Computed values

Task: estimate the r2SCAN+rVV10 shifted to the HSE06 gap result for CHN5O3 (Cc).
Answer: direct optical absorption onset E_onset at 1 μm⁻¹ 4.68 eV, computed optical absorption onset relative to E_g 0.04 eV, direct optical absorption onset E_onset at 10 μm⁻¹ 4.69 eV, α at 589 nm (direct transitions only) 0.00 per μm and ideal solar cell efficiency η (thickness L = 0.5 μm, direct absorption) 0.0 %